Calculated properties

Q: What does r²SCAN+rVV10 give for the reaction [C7H5O2]* + Ru(tmm)(CO)3 → [C7H5O2]Ru(tmm)(CO)2* + CO (Ru(tmm)(CO)3 = tricarbonyl(trimethylenemethane)ruthenium) at a full inhibitor layer of benzoic acid (bound by PhCOOH + OH* → C7H5O2* + H2O; 0.7 per nm²) on methylated amorphous SiO2 (a model of SiOCH), with 2.8 Si-CH3 and 1.4 OH per nm² (1.45 nm² cell) (remark: an unconfirmed saddle; one patch of a glass that a learned potential made; the slab may have a lower form)?
A: The Bader net atomic charge of the reacting O at the saddle point is -1.23 e, the Bader net atomic charge of the reacting Ru at the saddle point is 0.89 e and the Bader net atomic charge of the reacting C at the saddle point is 1.17 e.

Q: What does LAK on r²SCAN geometries give for a Ga atom (bonded to 4 O; 2.31 Å from the defect) at an O vacancy holding two H (charge +2; as one H on metal and a hydroxyl; the missing O was bonded to 2 In, 1 Ga and 1 Zn; nearest metals Zn at 1.9 Å, In at 2.2 Å, Ga at 2.4 Å, In at 2.6 Å and Zn at 3.2 Å) in amorphous In-Ga-Zn oxide (In:Ga:Zn = 2:1:2) (remark: such values missed their lab check; a learned potential made the glass)?
A: The NQCC C_Q for Ga-71 is 9.1 MHz.

Q: What does LAK give for LaSn (Cmcm) (relaxed using the r2SCAN functional, c the shortest axis and b the longest)?
A: The areal ballistic conductance for transport normal to the (001) plane is 0.524 ×10¹⁵ S/m², the areal ballistic conductance for transport normal to the (100) plane is 0.141 ×10¹⁵ S/m², the areal ballistic conductance for transport normal to the (010) plane is 0.242 ×10¹⁵ S/m², the areal ballistic conductance for transport normal to the (110) plane is 0.158 ×10¹⁵ S/m², the areal ballistic conductance for transport normal to the (101) plane is 0.394 ×10¹⁵ S/m² and the areal ballistic conductance for transport normal to the (011) plane is 0.495 ×10¹⁵ S/m².

Q: What does a collision-limit estimate on PBE0-D3(BJ) give for the gas-phase reaction MnI3 → MnI2 + I (remark: not checked against measurements)?
A: The maximum possible log10 k∞ at 200 °C, k∞ in s⁻¹ is 5.0, the maximum possible log10 k∞ at 300 °C, k∞ in s⁻¹ is 6.7 and the maximum possible log10 k∞ at 400 °C, k∞ in s⁻¹ is 8.0.

Task: estimate the HSE06 (partly with r²SCAN force constants) + T-matrix and Boltzmann transport result for the Al vacancy in zinc blende aluminum arsenide (F-43m) (q = -3, defect density 1×10²⁰ cm⁻³, without phonon-carrier scattering) (remark: the same calculation in r2SCAN missed its lab check on dopants that give free carriers; the defect's scattering is probably a little low; the change in the bonds probably reaches beyond the atoms calculated; a lower structure may have been missed; this charge state may not be the stable one).
Answer: lattice thermal conductivity at 300 K with a boundary scattering length of 20 nm 6.07 W/m·K, lattice thermal conductivity at 300 K with a boundary scattering length of 100 nm 11.1 W/m·K and lattice thermal conductivity at 300 K with a boundary scattering length of 1000 nm 18.5 W/m·K

Q: What does PBE0-D4//rev-vdW-DF2 give for the sublimation In2(C6H9F3NO)2(Me)4(s) → In2(C6H9F3NO)2(Me)4(g) (C6H9F3NO has SMILES CC(C)(C)N=C([O-])C(F)(F)F) (molecular crystal, space group P21/c, 2 formula units per primitive cell, hypothetical packing copied from the Al analogue, an ordered model of a disordered crystal) (remark: the same calculation in rev-vdW-DF2 missed its lab check on differences between like compounds)?
A: The static energy of sublimation ΔE_sub, phonons and molecular vibrations excluded is 106.6 kJ mol⁻¹, the enthalpy of sublimation at 298 K, estimated as the static sublimation energy minus 2RT is 101.7 kJ mol⁻¹ and the D4 term of the sublimation energy excluding zero-point and thermal effects is 127.4 kJ mol⁻¹.

Q: What does optB88-vdW//r²SCAN+rVV10 give for the reaction [C4H11O3P]* + Ru(PhEt)(Et-chd) → [C4H11O3P]Ru(PhEt)* + Et-chd (Ru(PhEt)(Et-chd) = (1-ethyl-1,4-cyclohexadiene)(ethylbenzene)ruthenium) at a full inhibitor layer of butylphosphonic acid (bound by BuPO3H2 → PC4H10O3* + ½ H2; 5.7 per nm²) on bare (0001) face of ruthenium (surface cell area 1.57 nm²) (remark: not checked against measurements; from a constrained structure, not a true saddle; its electronic state is in doubt; the reference layer relaxed to a lower form)?
A: The ETS − E(separated reactants) is 5.99 eV.

Task: estimate the ωB97X-D3(BJ) result for gaseous YCl2(SH) (name: dichloro(sulfanyl)yttrium).
Answer: ZPE 0.292 eV, lowest harmonic wavenumber ν̃_min 45 cm⁻¹ and highest harmonic vibrational frequency 2719 cm⁻¹

Q: What does r²SCAN+rVV10 give for pseudomorphic iron on gold (110) (1-monolayer film) (remark: includes a change of the substrate itself; a form with a torn or sheared substrate is lower)?
A: The work function Φ is 3.97 eV, the min. distance, first deposited layer to substrate gold atoms is 2.56 Å, the Bader atomic charge averaged over the first layer is 0.68 e, the unsigned Hirshfeld spin moment per atom in the outermost layer is 3.37 Bohr magnetons and the top-layer d-band center, εd − EF is -1.60 eV.

Task: estimate the DFT-HSE06 result for a boron-on-hafnium substitution (B_Hf) in monoclinic hafnia (charge 0, spin 1/2, about C1 symmetry, nucleus: Hf with 7 O at 2.03 to 2.23 Å, 2.23 Å from the atom with the most spin) (remark: the isotropic part lacks core polarization).
Answer: hafnium-177 hyperfine interaction tensor eigenvalue closest to zero -10.1 MHz, ¹⁷⁷Hf HFC principal value Aii (second largest in magnitude) -10.1 MHz and largest-magnitude principal value of the ¹⁷⁷Hf hyperfine tensor -12.2 MHz

Task: estimate the DFT-r2SCAN result for an O atom (bonded to 3 In and 1 Ga; 3.03 Å from the defect) at an O vacancy (charge 0; the missing O was bonded to 4 In; nearest metals In at 2.0 Å, In at 2.1 Å, In at 2.5 Å, In at 2.5 Å and Ga at 3.5 Å) in amorphous InGaZnO4 of low density (5.53 g/cm³) (remark: such values missed their lab check; a learned potential made the glass).
Answer: ¹⁷O C_Q -2.55 MHz and asymmetry parameter η of the electric field gradient tensor 0.84

Task: estimate the HSE06 on r²SCAN+rVV10 geometries result for w-Ga0.75Sc0.25N:Lu with Lu at 2.08% of cation sites (zero external stress, single Ga35Sc12LuN48 SQS cell, lowest-lying free (unconstrained) switching path found, 48-f.u. cell).
Answer: calculated band-gap energy (at the transition state) 3.26 eV

Q: What does scalar-relativistic LDA give for a single gas-phase pair of neutral O and Ag atoms (energies in the center-of-mass system, collision at zero impact parameter, lowest state found) (remark: not checked against measurements)?
A: The minimum interatomic separation R_min in a collision at 1000 eV is 0.4543 Å and the minimum interatomic separation R_min in a collision at 3000 eV is 0.2947 Å.

Q: What does RPBE give for the O-decorated Σ19 (116)/[1-10] STGB in BCC Mo (areal solute density 1.63 atoms/nm²) (remark: the same calculation in r2SCAN missed its lab check)?
A: The segregation energy at the most stable site, relative to the most stable site in bulk Mo (negative = bound) is -2.53 eV.

Q: What does RPBE-D3(0) on r²SCAN+rVV10 geometries give for one H2O molecule on free-standing monolayer h-BN with a triangular nine-atom hole (six B and three N) whose 9 rim atoms each carry one H (remark: r2SCAN+rVV10 missed its lab check on the few such cases measured; the top lies outside the opening, and another way may avoid it; partly strain, at r2SCAN+rVV10's lattice constant; only a gas that has settled in a well meets a barrier)?
A: The ETS − E_sheet − E_gas for permeation is -0.27 eV.

Task: estimate the harmonic transition-state theory on rev-vdW-DF2 result for the surface reaction CH3Cl(ads) → CH3(ads) + Cl(ads) on the Mo/N-terminated (001) plane of β-Mo2N (remark: this method missed its lab check on barriers).
Answer: log₁₀ of the forward rate constant kf (s⁻¹) at 200 °C 9.8, log₁₀ of the forward rate constant kf (s⁻¹) at 300 °C 10.5, log₁₀ of the forward rate constant kf (s⁻¹) at 400 °C 11.1, log10(k_rev/s⁻¹) at 300 °C, per site at unit coverages -5.6 and log10 of the reaction probability per gas-surface collision at 300 °C 0.0

Q: What does r²SCAN-D4//ωB97X-D3(BJ) give for the gas-phase reaction CoCp(CO) + SiH3OH → CoH(OSiH3)Cp(CO) (second reactant: a molecular model of a lone silanol, in its smallest model; surface modeled: silica) (remark: not checked against measurements)?
A: The enthalpy of activation at 298 K (singlet pathway, from separated reactants) is 36.6 kJ mol⁻¹.

Q: What does HSE06 on r²SCAN+rVV10 geometries give for 2L SnS2 with antiparallel AbC-AcB stacking order (under +2% biaxial strain, stacking listed bottom to top, anions in uppercase) (remark: not checked against measurements)?
A: The VB maximum position w.r.t. the vacuum above the slab (at 0.48 of the Γ→K segment) is -7.488 eV, the wavefunction weight on layer 1 from the bottom at the valence band edge Ev is 48 %, the wavefunction weight on layer 2 from the bottom at the valence band edge Ev is 52 %, the EC(M) − E_vac,top is -5.135 eV, the contribution of layer 1 from the bottom to the conduction band minimum is 40 % and the contribution of layer 2 from the bottom to the conduction band minimum is 60 %.

Q: What does r²SCAN+rVV10 give for brookite GeO2 (stress-free, space group Pbca) (remark: not checked against measurements; the brookite cell's phonons weren't tested)?
A: The ⟨Ge–X⟩ bond length is 1.886 Å and the ECN of Ge is 6.

Task: estimate the HSE06 on r²SCAN+rVV10 geometries result for monoclinic Hf0.5Zr0.5O2, space group P21/c, with Te substituted on 6.25% of the cation sublattice (zero pressure, one Hf15Zr15Te2O64 SQS) (remark: not checked against measurements).
Answer: energy relative to the polar orthorhombic Pca2_1 phase -70.1 meV per formula unit

Q: What does r²SCAN on r²SCAN+rVV10 geometries give for an Al atom (in C5H13AlO; bonded to O and 2 C, and to Ge of the surface) of reacted AlMe2(OiPr) (inserted into a surface Ge-Si bond) on Si0.5Ge0.5(100)-(2×1) with the dangling bond of every dimer atom saturated by one H (adsorbed at a surface density of 0.82 × 10¹⁴ per cm²) (remark: one random arrangement of the alloy; other products may be lower)?
A: The Bader atomic charge q(Al) in the electronic ground state is 2.24 e, the QTAIM charge of Al in the presence of the core hole, including the hole's charge is 1.88 e and the gain in QTAIM electron population of the adsorbate due to the core hole (exaggerates the charge transfer) is 0.81.

Q: What does DFT-r2SCAN give for an O atom (bonded to 2 In and 1 Ga; 3.23 Å from the defect) at interstitial H (charge +1; as a hydroxyl; nearest metals Ga at 2.4 Å, In at 2.7 Å, In at 2.8 Å, Ga at 3.1 Å and Ga at 3.3 Å) in amorphous In-Ga oxide (In:Ga = 1:1) (remark: such values missed their lab check; a learned potential made the glass)?
A: The ¹⁷O C_Q is 5.20 MHz and the asymmetry parameter η of the electric field gradient tensor is 0.12.

Q: What does transition-state theory on optB88-vdW//r²SCAN+rVV10 give for the reaction HCOOH → O2CH* + H* (by O-H scission) on bare (110) face of tungsten (A = 1.13 nm², P = 10 Pa) (remark: r2SCAN+rVV10 missed its lab check on sticking probabilities; with estimated vibrations)?
A: The base-10 logarithm of the per-site net rate in s⁻¹ at 150 °C, assuming no competing reactions is 4.5, the base-10 logarithm of the per-site net rate in s⁻¹ at 250 °C, assuming no competing reactions is 4.5, the base-10 logarithm of the per-site net rate in s⁻¹ at 350 °C, assuming no competing reactions is 4.5 and the base-10 logarithm of the per-site net rate in s⁻¹ at 450 °C, assuming no competing reactions is 4.5.

Q: What does ωB97X-D3(BJ) give for the gas-phase silylation MoH2Cp2 + SiH4 → MoH(SiH3)Cp2 + H2?
A: The 298 K reaction entropy at 1 bar is -26.9 J/(mol K) and the ZPE correction to ΔH_rxn is -7.5 kJ mol⁻¹.

Task: estimate the transition-state theory on r²SCAN+rVV10 result for (cyclopentadienyl)tris(dimethylamido)hafnium adsorbed on a full inhibitor layer of CF3COOH (bound by CF3COOH → C2O2F3* + ½ H2; 6.1 per nm²), less one molecule per cell, on bare (111) face of copper (surface cell area 1.48 nm²) (remark: not checked against measurements; the adsorbed precursor is ionized, so this holds only at about one per cell; with estimated vibrations).
Answer: Arrhenius Ea for molecular desorption at 250 °C 0.82 eV, log10 of the desorption prefactor of the molecularly adsorbed species in s⁻¹ at 250 °C 19.1, base-10 logarithm of the rate constant for desorption of the intact molecule in s⁻¹ at 150 °C 9.3, base-10 logarithm of the rate constant for desorption of the intact molecule in s⁻¹ at 250 °C 11.2 and base-10 logarithm of the rate constant for desorption of the intact molecule in s⁻¹ at 350 °C 12.4

Task: estimate the transition-state theory on HSE06-D3(BJ)//r²SCAN+rVV10 result for the reaction Ru(EtCp)2 → C14H17Ru* + H* (by C-H scission, and then H2O leaves to the gas; Ru(EtCp)2 = bis(ethylcyclopentadienyl)ruthenium) at a full inhibitor layer of bis(dimethylamino)dimethylsilane (bound by SiMe2(NMe2)2 + H* → SiC4H12N* + C2H7N; 1.4 per nm²), less one molecule per cell, on native copper oxide modeled as Cu2O(100) with 5.6 bridging OH nm⁻² (A = 1.43 nm², P = 10 Pa) (remark: not checked against measurements; with estimated vibrations).
Answer: Arrhenius activation energy of the reaction from the adsorbed state at 250 °C 1.65 eV, log10 of the rate constant from the adsorbed state in s⁻¹ at 250 °C -2.3, log10 of the reverse rate constant in s⁻¹ at 250 °C 10.8 and log10 of the reactive sticking coefficient at 250 °C -7.8

Q: What does a collision-limit estimate on PBE0-D3(BJ) give for the gas-phase reaction GaMe3 → GaMe2 + Me (remark: not checked against measurements)?
A: The maximum possible log10 k∞ at 200 °C, k∞ in s⁻¹ is -15.7, the maximum possible log10 k∞ at 300 °C, k∞ in s⁻¹ is -9.8 and the maximum possible log10 k∞ at 400 °C, k∞ in s⁻¹ is -5.6.

Task: estimate the harmonic transition-state theory on r²SCAN+rVV10//rev-vdW-DF2 result for *SiI2N(CH3)2 → *N(CH3)2 + *SiI2 on the Si-terminated (10-12) facet of NbSi2 (remark: the same calculation in rev-vdW-DF2 missed its lab check on barriers).
Answer: log₁₀ of the forward rate constant kf (s⁻¹) at 200 °C 7.5, log₁₀ of the forward rate constant kf (s⁻¹) at 300 °C 8.5 and log₁₀ of the forward rate constant kf (s⁻¹) at 400 °C 9.2

Q: What does ωB97M-V/SMD//B3LYP-D4 give for the Si–C bond-breaking reaction of Si(OH)3-CH(SiH3)2 (a cluster modeling SiC or SiCO) with HF2⁻ in water (extra explicit waters: 3, etchant: 1 M, mechanism: associative) (remark: this method missed its lab check)?
A: The G(reactant complex) − G(separated reactants) at 25 °C is 9.4 kJ mol⁻¹, the relative Gibbs energy of TS1 (Si-F formation, 25 °C, separated reactants taken as zero) is 52.0 kJ mol⁻¹, the Gibbs energy of the addition intermediate at 25 °C measured from the isolated reactants is 35.1 kJ mol⁻¹, the ΔG(isolated reactants → transition state 2) for Si–C cleavage accompanied by H transfer at 25 °C is 118.0 kJ mol⁻¹ and the free energy of the product complex with respect to the isolated reactants at 25 °C is -77.7 kJ mol⁻¹.

Q: What does DFT-r2SCAN give for the I2-type BSF on (0001) in CdS (cadmium sulphide) (P6_3mc) (3% tensile strain normal to the plane, including the work done against the constant normal stress) (remark: not checked against measurements)?
A: The fault energy per unit area is 9.7 mJ/m².

Q: What does PBE0-D3(BJ) on r²SCAN+rVV10 geometries give for the reaction Si-Si + H2O → Si-OH + H-Si of one molecule with one Si-Si bond in a-SiOₓ (x = 1.75, Si40O70 model) (at one 2.35 Å bond picked for a low product and as typical, with the attacked Si bonded to 3 O and 1 Si, and the leaving Si to 3 O and 1 Si at angles of 102°, 103° and 132° to the bond) (remark: barely checked against measurements; the glass is a bond-switching model; other bonds change too; probably about 0.2 eV too low, to judge by coupled cluster on molecules)?
A: The TS energy (relative to the isolated molecule and bare glass) is 1.99 eV and the ΔE‡ relative to the molecule's lowest minimum beside the bond is 2.52 eV.

Q: What does r²SCAN on r²SCAN+rVV10 geometries give for one N2 molecule in amorphous SiBCN with 8% H (modelled as Si28B24N54C8H10) (remark: not checked against measurements; the glass is a bond-switching model; for the intact gas, which may also react with the glass; in some cells counted from a lower form of the glass)?
A: The binding energy at the deepest site in the host (free gas as zero, negative if bound, median across 5 cells) is -0.06 eV.